First-principles data

Compound  Symmetry  Theory  Result  experiment
Sr2MgNi16  R3m  r²SCAN  ρ 7.61 g/cc; E_compound − E_competing phases 41 meV/atom; cohesive energy E_c 4.20 eV/atom; D(E_F) 0.98 per eV per atom  -
Cu5La4Sb8  No. 99  r2SCAN+rVV10  ρ 7.57 g/cc; E_compound − E_competing phases 25 meV/atom; cohesive energy E_c 4.30 eV/atom; D(E_F) 0.19 per eV per atom  -
Ag2GaAlTe4  I-4  r²SCAN  ρ 5.56 g/cc; E_compound − E_competing phases 1 meV/atom; cohesive energy E_c 3.04 eV/atom  -
HfCs2Te3O12  No. 166  r²SCAN  ρ 6.13 g/cc; E_compound − E_competing phases -105 meV/atom; cohesive energy E_c 4.50 eV/atom  -
Hf5ZnSn3  P63/mcm  r²SCAN  ρ 11.81 g/cc; E_compound − E_competing phases -28 meV/atom; cohesive energy E_c 5.24 eV/atom; D(E_F) 0.63 per eV per atom  -
pyrite-type SiN2  -  r²SCAN  ρ 4.26 g/cc; E_compound − E_competing phases 378 meV/atom; cohesive energy E_c 5.36 eV/atom  -
NbGe2  No. 180  r²SCAN  ρ 8.15 g/cc; E_compound − E_competing phases -33 meV/atom; cohesive energy E_c 5.06 eV/atom; D(E_F) 0.47 per eV per atom  density = 8.295 g/cm³ (CrSi2 type, X-ray density)
zincblende InAs  No. 216  r²SCAN  ρ 5.53 g/cc; E_compound − E_competing phases -309 meV/atom; cohesive energy E_c 3.02 eV/atom  density = 5.67 g/cm³ (cubic, 298 K), cohesive energy = 549 kJ/mol (zinc blende)
GaCuTi2  No. 123  r²SCAN  ρ 6.37 g/cc; E_compound − E_competing phases 28 meV/atom; cohesive energy E_c 4.37 eV/atom; D(E_F) 0.51 per eV per atom  -
Li2NiSn2  I41/amd  r²SCAN  ρ 5.73 g/cc; E_compound − E_competing phases -2 meV/atom; cohesive energy E_c 3.20 eV/atom; D(E_F) 0.38 per eV per atom  -
Cu4Li  No. 87  r²SCAN  ρ 7.50 g/cc; E_compound − E_competing phases 17 meV/atom; cohesive energy E_c 3.44 eV/atom; D(E_F) 0.27 per eV per atom  -
Ag4LaCa  No. 44  r²SCAN  ρ 7.11 g/cc; E_compound − E_competing phases 0 meV/atom; cohesive energy E_c 3.21 eV/atom; D(E_F) 0.57 per eV per atom  -
NaNi4Zn8  I4/mmm  r²SCAN  ρ 7.32 g/cc; E_compound − E_competing phases 17 meV/atom; cohesive energy E_c 2.61 eV/atom; D(E_F) 0.37 per eV per atom  -
Ru7Np4Sb6  No. 229  r²SCAN  ρ 11.73 g/cc; E_compound − E_competing phases -15 meV/atom; cohesive energy E_c 5.05 eV/atom; D(E_F) 0.90 per eV per atom  -
CuBe2GaS4  I-42m  r²SCAN  ρ 3.53 g/cc; E_compound − E_competing phases 27 meV/atom; cohesive energy E_c 4.21 eV/atom  -
ordered CdTe0.25S0.75  No. 121  r²SCAN  ρ 5.07 g/cc; E_compound − E_competing phases 24 meV/atom; cohesive energy E_c 2.65 eV/atom  -
Lu4Ba3O9  No. 155  r²SCAN  ρ 8.06 g/cc; E_compound − E_competing phases 8 meV/atom; cohesive energy E_c 6.54 eV/atom  -
Y6CN2  No. 12  r²SCAN  ρ 4.84 g/cc; E_compound − E_competing phases 38 meV/atom; cohesive energy E_c 5.63 eV/atom; D(E_F) 0.48 per eV per atom  -
Mn3FeCo4  P4/mmm  r²SCAN  ρ 8.25 g/cc; E_compound − E_competing phases 48 meV/atom; cohesive energy E_c 4.31 eV/atom; D(E_F) 0.64 per eV per atom  -
In3Rh2Lu3  No. 189  r²SCAN  ρ 10.38 g/cc; E_compound − E_competing phases 32 meV/atom; cohesive energy E_c 4.64 eV/atom; D(E_F) 0.40 per eV per atom  -
Heusler VFe2Si  -  r²SCAN  ρ 7.10 g/cc; E_compound − E_competing phases -20 meV/atom; cohesive energy E_c 5.03 eV/atom; D(E_F) 0.36 per eV per atom  -
ZnMg2S3  No. 9  r2SCAN+rVV10  ρ 2.71 g/cc; E_compound − E_competing phases 50 meV/atom; cohesive energy E_c 3.83 eV/atom  -
Sr3Si2As4  No. 15  r2SCAN+rVV10  ρ 4.27 g/cc; E_compound − E_competing phases -55 meV/atom; cohesive energy E_c 4.09 eV/atom  -
Pd9TaSc2  No. 123  r²SCAN  ρ 10.97 g/cc; E_compound − E_competing phases -10 meV/atom; cohesive energy E_c 5.18 eV/atom; D(E_F) 0.15 per eV per atom  -
Pb2CrO5  C2/m  r2SCAN+rVV10  ρ 7.21 g/cc; E_compound − E_competing phases -26 meV/atom; cohesive energy E_c 4.72 eV/atom  density = 7.01 g/cm³ (phoenicochroite)
Rh2B  Pnma  r²SCAN  ρ 10.45 g/cc; E_compound − E_competing phases 83 meV/atom; cohesive energy E_c 5.92 eV/atom; D(E_F) 0.77 per eV per atom  -
Cu6InGe  P-6m2  r2SCAN+rVV10  ρ 9.11 g/cc; E_compound − E_competing phases 33 meV/atom; cohesive energy E_c 3.92 eV/atom; D(E_F) 0.29 per eV per atom  -
B20 CoGe  P213  r²SCAN  ρ 9.05 g/cc; E_compound − E_competing phases 84 meV/atom; cohesive energy E_c 4.32 eV/atom; D(E_F) 0.25 per eV per atom  CoGe (Ni3Sn4 type, C2/m): density = 8.24 g/cm³ (pycnometric)
VAcO3  No. 221  r²SCAN  ρ 8.71 g/cc; E_compound − E_competing phases 7 meV/atom; cohesive energy E_c 6.63 eV/atom; D(E_F) 0.21 per eV per atom  -
ordered Hf0.5Ti0.5Ru  No. 123  r²SCAN  ρ 11.37 g/cc; E_compound − E_competing phases 30 meV/atom; cohesive energy E_c 6.73 eV/atom; D(E_F) 0.19 per eV per atom  -
Sc2CoCuSn2  Pmc21  r²SCAN  ρ 6.62 g/cc; E_compound − E_competing phases 67 meV/atom; cohesive energy E_c 4.34 eV/atom; D(E_F) 0.27 per eV per atom  -
Ge5Te4Se  I4/mmm  r2SCAN+rVV10  ρ 6.24 g/cc; E_compound − E_competing phases 70 meV/atom; cohesive energy E_c 3.34 eV/atom  -